First-principles data

According to r2SCAN, WAu4 (I4/m) (+1% uniaxial strain along [100]) (remark: doubtful: the average over energy may be far from the value at the Fermi level itself, and can even change the other way) has an average DOS within approximately ±0.2 eV of the Fermi level of 0.906 states/eV per atom.

At the SevenNet-l3i5 (machine-learned potential) level, Pt₅Cu (Amm2) (remark: without LO-TO splitting) shows a highest-frequency Γ mode without LO–TO splitting of 160 1/cm.

According to r2SCAN, Cu6MoO8 (Pm-3) (-3.6% uniaxial strain along [110]) has a calculated bandgap energy of 0.00 eV.

At the TASK level, Fe3Al2Si (P-3m1) (remark: doubtful) shows an average DOS within approximately ±0.2 eV of the Fermi level of 0.766 states/eV per atom, a spin polarization P close to the Fermi level of -66.96 % and a largest atomic spin magnetic moment of 1.030 μB.